First-principles data

When RbCr5S8 (#12) (+0.5% equibiaxial strain in (001)) is calculated with AM05, the magnetization M is 1.07 μB/atom.
We ran r2SCAN meta-GGA on Mn2Pt3 (#139) (remark: not the ground state) and found that its magnetization M is 1.84 μB/atom.
We ran rMS-RPBEl on Mn2Fe3Ga3 (#47) and found that its magnetization M is 1.52 μB/atom.
When FeTi2Ga2 (#127) is calculated with r2SCAN+SOC, the magnetization M is 0.24 μB/atom.